First-principles data

trigonal ordered In0.5Ga0.5N in P3m1 (+2.4% biaxial strain in the (0001) plane) was studied in PBE, where its total energy per atom referenced to zero strain equals 13.12 meV atom⁻¹, its mean biaxial stress (tension positive) equals 6.353 GPa and its direction-averaged hole mass m_h (harmonic mean) equals 0.141 mₑ.

SeZn (+1% biaxial strain in the (111) plane) was studied in PBEsol, where its total energy per atom referenced to zero strain equals 1.502 meV atom⁻¹ and its mean biaxial stress (tension positive) equals 1.284 GPa.

Within GFN1-xTB (tight binding), tetragonal Al2As2InP in I-4m2 (+1.5% biaxial strain in the (001) plane) is found to have a total energy per atom referenced to zero strain of 2.011 meV atom⁻¹ and a mean biaxial stress (tension positive) of 0.906 GPa.

hexagonal AuGeSc in P63mc (-3% biaxial strain in the (0001) plane) was studied in PBEsol, where its total energy per atom referenced to zero strain equals 30.04 meV atom⁻¹ and its mean biaxial stress (tension positive) equals -9.093 GPa.

K2NiF4-type Ba2O4Sn (+0.8% uniaxial strain along [001]) was studied in rigid-ion Morse (force field), where its total energy per atom referenced to zero strain equals 0.502 meV atom⁻¹ and its σ_uniaxial (tensile > 0) equals 1.218 GPa.

Within r²SCAN, rhombohedral BaHgO2 in R-3m (-0.5% biaxial strain in the (0001) plane) is found to have a total energy per atom referenced to zero strain of 0.375 meV atom⁻¹ and a mean biaxial stress (tension positive) of -0.330 GPa.

Within PBEsol, zinc-blende SiGe in F-43m (-2.4% biaxial strain in the (001) plane) is found to have a total energy per atom referenced to zero strain of 12.25 meV atom⁻¹ and a mean biaxial stress (tension positive) of -3.912 GPa.

Within AM05, tetragonal PtS in P42/mmc (-2% biaxial strain in the (001) plane) is found to have a total energy per atom referenced to zero strain of 7.241 meV atom⁻¹ and a mean biaxial stress (tension positive) of -3.147 GPa.

BaCO3 in R3m (+1.5% uniaxial strain along [0001]) was studied in PBE+D3(BJ), where its total energy per atom referenced to zero strain equals 0.101 meV atom⁻¹ and its σ_uniaxial (tensile > 0) equals 0.351 GPa.

Within r²SCAN, Si2GeSn in P-4m2 (-1.5% biaxial strain in the (001) plane, other dimensions held) is found to have a total energy per atom referenced to zero strain of 6.145 meV atom⁻¹ and a mean biaxial stress (tension positive) of -2.718 GPa.

Within Tersoff (force field), cubic OZn in F-43m (+4.5% biaxial strain in the (111) plane, other dimensions held) is found to have a total energy per atom referenced to zero strain of 44.72 meV atom⁻¹ and a mean biaxial stress (tension positive) of 12.32 GPa.

tetragonal ordered Ga0.5Al0.5P in P-4m2 (+3.6% biaxial strain in the (110) plane) was studied in GFN1-xTB (tight binding), where its total energy per atom referenced to zero strain equals 16.91 meV atom⁻¹ and its mean biaxial stress (tension positive) equals 3.306 GPa.

Within PBEsol+D3, trigonal BGaP2 in P3m1 (+3% biaxial strain in the (0001) plane, other dimensions held) is found to have a total energy per atom referenced to zero strain of 21.64 meV atom⁻¹ and a mean biaxial stress (tension positive) of 6.972 GPa.

zinc-blende BeTe (+1% uniaxial strain along [111]) was studied in CHGNet 0.3.0 (machine-learned potential), where its total energy per atom referenced to zero strain equals 0.678 meV atom⁻¹ and its σ_uniaxial (tensile > 0) equals 0.800 GPa.

Within PBE+D3(BJ), CdCl2-type Br2Cd in R-3m (+1.5% uniaxial strain along [11-20]) is found to have a total energy per atom referenced to zero strain of 0.649 meV atom⁻¹ and a σ_uniaxial (tensile > 0) of 0.545 GPa.

zinc-blende BP in F-43m (-1.5% biaxial strain in the (001) plane) was studied in WC, where its total energy per atom referenced to zero strain equals 6.369 meV atom⁻¹ and its mean biaxial stress (tension positive) equals -5.875 GPa.

Within GFN1-xTB (tight binding), tetragonal ordered In0.5Al0.5P in P-4m2 (-3.6% uniaxial strain along [100], other dimensions held) is found to have a total energy per atom referenced to zero strain of 11.92 meV atom⁻¹ and a σ_uniaxial (tensile > 0) of -4.622 GPa.

phi-AgIn2 in I4/mcm (-1% biaxial strain in the (001) plane) was studied in PET-MAD-S 1.6 (machine-learned potential), where its total energy per atom referenced to zero strain equals 1.049 meV atom⁻¹ and its mean biaxial stress (tension positive) equals -0.731 GPa.

GaP (-0.5% biaxial strain in the (001) plane) was studied in PET-OMAD-S+D3(BJ) (machine-learned potential), where its total energy per atom referenced to zero strain equals 0.416 meV atom⁻¹ and its mean biaxial stress (tension positive) equals -0.654 GPa.

rock-salt SrTe in Fm-3m (-2% uniaxial strain along [001]) was studied in PW91, where its total energy per atom referenced to zero strain equals 3.911 meV atom⁻¹ and its σ_uniaxial (tensile > 0) equals -1.662 GPa.

Within GFN1-xTB (tight binding), zinc-blende AlP in F-43m (+2.4% biaxial strain in the (001) plane, other dimensions held) is found to have a total energy per atom referenced to zero strain of 11.10 meV atom⁻¹ and a mean biaxial stress (tension positive) of 3.288 GPa.

Within MACE-MPA-0 (machine-learned potential), Nb (+1.5% biaxial strain in the (001) plane, other dimensions held) is found to have a total energy per atom referenced to zero strain of 8.603 meV atom⁻¹ and a mean biaxial stress (tension positive) of 4.837 GPa.

B1 PbSe (-2% uniaxial strain along [001]) was studied in PBEsol, where its total energy per atom referenced to zero strain equals 5.349 meV atom⁻¹ and its σ_uniaxial (tensile > 0) equals -3.101 GPa.

AlSb in F-43m (+3% uniaxial strain along [001]) was studied in PBE, where its total energy per atom referenced to zero strain equals 4.894 meV atom⁻¹ and its σ_uniaxial (tensile > 0) equals 1.762 GPa.